| Compound | Symmetry | System | Functional | Remark | Result |
|---|---|---|---|---|---|
| Y4Te3Se2S2 | C2/m | - | hybrid DFT (HSE06) | - | calculated Eg^dir 2.13 eV; calculated band gap with SOC 1.99 eV |
| A15 Nb3Ir(110) surface | - | - | DFT (r2SCAN) | - | work function φ 4.0 eV |
| BaNd2CuO5 | P4/mbm | - | DFT (r2SCAN) | 4f levels left out | calculated E_gap 1.5 eV |
| Ti2AlC MAX phase | - | - | DFT (r2SCAN) | - | r2SCAN electron-phonon resistivity at 300 K in the lowest-resistivity direction, including any SOC correction 8.37 μΩ·cm |
| orthorhombic Ti3Sn | - | - | DFT (r2SCAN) | - | root-mean-square Fermi speed ⟨v_F²⟩^(1/2) 1.55 10⁵ m/s; plasma energy along the a direction 1.35 eV; plasma frequency for light polarized along b 1.66 eV; ωp,c 1.71 eV |
| silver copper aluminum sulfide AgCuAl2S4 | I-4 | temperature: 300 | DFT (r2SCAN) | - | highest principal lattice thermal conductivity (LTC) at 300 K from an r2SCAN phonon BTE calculation 2.15 W m-1 K-1; mean κ_lat at 300 K with no phonon–isotope scattering (r2SCAN phonon BTE) 2.04 W m-1 K-1; 4-phonon to total scattering rate ratio for heat-carrying modes (phonon BTE, r2SCAN, 300 K) 21.6 %; phonon mean free path at 50% cumulative lattice thermal conductivity at 300 K (BTE, r2SCAN) 61.8 nm; lattice thermal conductivity along the a axis at 300 K from the Boltzmann transport equation with r2SCAN 2.15 W m-1 K-1; lattice contribution to the thermal conductivity along b at 300 K (Boltzmann transport, r2SCAN meta-GGA) 2.15 W m-1 K-1 |
| Ba3MoN3 | P63/m | - | DFT (r2SCAN) | - | density ρ 5.31 g/cm^3; decomposition energy (negative if stable) 20 meV atom⁻¹; crystal binding energy relative to isolated atoms 4.64 eV atom⁻¹; total density of states (TDOS) at EF 0.13 per eV per atom |
| strontium copper vanadium oxide SrCuV2O7 | Pnma | - | r2SCAN+U | the magnetic order is undecided | magnetic moment per atom 0.1 μB per atom |
| dinickel nitride | P4/mmm | - | DFT (r2SCAN) | - | magnetic moment per atom 0.0 μB per atom |
| L10 CoPt | - | - | PBEsol, Reuss's bound at 300 K | - | Reuss lower bound on the bulk modulus at T = 300 K from GGA-PBEsol 237.4 GPa |
| Ga2TeS2 | I41md | - | r2SCAN+rVV10 | - | magnetic moment per atom 0.0 μB per atom |
| BaTiOF4 | Pbcn | - | hybrid DFT (HSE06) | - | ion-clamped dielectric constant 2.74; wavenumber of the lowest optical phonon at the Γ point -265 cm⁻¹; highest zone-centre phonon wavenumber with the longitudinal-optical (LO) correction 817 cm⁻¹ |
| sodium aluminum selenide NaAlSe2 | I4/mcm | - | Boltzmann equation in r2SCAN | - | mean phonon Γ/ω at 300 K (r2SCAN BTE) 10.59 % |
| lithium indium aluminum selenide Li2InAlSe4 | I-4 | - | AMSET without the carriers' screening of phonons (r2SCAN's bands fitted to HSE06's, with spin-orbit coupling) | - | POP share of the total electron scattering rate at 600 K (pure crystal) 97 %; thermoelectric power factor (PF) anisotropy ratio, best/worst axis, with electron doping optimised for the best axis (AMSET, T = 600 K) 1.5; AMSET power factor at 600 K and optimal electron doping along the most favourable axis 3.1 μW/(cm K²); AMSET n-type conductivity at 600 K for n = 10¹⁹ cm⁻³ 47 S/cm; AMSET carrier mobility at an n-type doping level of 10¹⁹ cm⁻³ and T = 600 K 29 cm² V⁻¹ s⁻¹ |
| manganese fluoride Mn7F16 | R-3 | - | r2SCAN+U | - | E_form -2.9 eV atom⁻¹ |
| lithium hafnate | Cmmm | - | G0W0 from r2SCAN | - | G₀W₀ valence-band complexity factor 3.3; single-shot GW effective mass of holes in the lightest direction 0.93 m_0; one-shot GW effective mass of holes in the heaviest direction 6.54 m_0; assured Nv*K* for holes from single-shot GW 3.3; assured hole density-of-states effective mass (G0W0) 3.44 m_0 |